Computed values

DFT-LDA predicts that a neutral Sb monovacancy (V<sub>Sb</sub>) (site 1 of 5) in BiSb<sub>5</sub>Se<sub>6</sub>Te<sub>3</sub> (#1) (30-atom cell, from the pure elements) (remark: doubtful: it includes the strain energy of another functional's geometry) has a formation energy of 2.10 eV.

r²SCAN+SOC gives a neutral Te monovacancy (V<sub>Te</sub>) in Pb<sub>3</sub>S<sub>2</sub>Te (#2) (24-atom cell, from the pure elements) (remark: doubtful: it includes the strain energy of another functional's geometry) a formation energy of 1.64 eV.